DFT results

At the r²SCAN level, PdRhZr4 in P4/mmm shows an absorptive part of the interband relative permittivity at 0.5 eV of 67, an absorptive part of the interband relative permittivity at 0.75 eV of 44, an absorptive part of the interband relative permittivity at 1 eV of 37, an absorptive part of the interband relative permittivity at 1.25 eV of 31, an absorptive part of the interband relative permittivity at 1.5 eV of 29 and an absorptive part of the interband relative permittivity at 2 eV of 30. At the r²SCAN level, Zr3Ta4 in I4/mmm shows an absorptive part of the interband relative permittivity at 0.5 eV of 118, an absorptive part of the interband relative permittivity at 0.75 eV of 66, an absorptive part of the interband relative permittivity at 1 eV of 40, an absorptive part of the interband relative permittivity at 1.25 eV of 27, an absorptive part of the interband relative permittivity at 1.5 eV of 27 and an absorptive part of the interband relative permittivity at 2 eV of 14. According to r²SCAN, Cu4Y3Ca in R-3m has an absorptive part of the interband relative permittivity at 0.5 eV of 60, an absorptive part of the interband relative permittivity at 0.75 eV of 44, an absorptive part of the interband relative permittivity at 1 eV of 21, an absorptive part of the interband relative permittivity at 1.25 eV of 11, an absorptive part of the interband relative permittivity at 1.5 eV of 6.3 and an absorptive part of the interband relative permittivity at 2 eV of 4.4. At the r²SCAN level, Ca2Ni3RuGe4 in P-4m2 shows an absorptive part of the interband relative permittivity at 0.5 eV of 44, an absorptive part of the interband relative permittivity at 0.75 eV of 39, an absorptive part of the interband relative permittivity at 1 eV of 34, an absorptive part of the interband relative permittivity at 1.25 eV of 37, an absorptive part of the interband relative permittivity at 1.5 eV of 30 and an absorptive part of the interband relative permittivity at 2 eV of 15.